Calculated properties

Within HISS, H in an interstitial position (H_i) in monoclinic HfO2 (total spin moment of 0 μB in the +1 charge state and 1 μB in the 0 charge state, with a metastable structure in the 0 charge state) (remark: one charge is never the lowest (negative U); such values missed their lab check) is found to have a vertical absorption energy for exciting an electron from the defect at charge 0 to the conduction band of 1.48 eV.